Computed values

We ran r2SCAN on Na₂HfF₆ in P6̄2m, no. 189 and found that its density is 5.63 g/cm^3, its E_compound − E_competing phases is 19 meV atom⁻¹ and its cohesive energy of the solid is 5.17 eV/atom.
Measurements on PbS (Fm-3m) find a cohesive energy of 574.2 kJ/mol (298 K). Measurements on PbS (cubic, Fm-3m) find a density of 7500 kg/m³ (299 K). We ran PBE on PbS in P2₁/m, no. 11 and found that its density is 3.77 g/cm^3, its E_compound − E_competing phases is 133 meV atom⁻¹ and its cohesive energy of the solid is 3.42 eV/atom.
In the lab, Rb2CrO4 (orthorhombic, Pnma) shows a density of 3.518 g/cm³. We ran r2SCAN on Rb2CrO4 in C2/m and found that its density is 3.64 g/cm^3, its E_compound − E_competing phases is 19 meV atom⁻¹ and its cohesive energy of the solid is 4.46 eV/atom.
When GdHS in P6₃/mmc, no. 194 is calculated with PBE, the density is 6.71 g/cm^3, the E_compound − E_competing phases is -115 meV atom⁻¹ and the cohesive energy of the solid is 4.55 eV/atom.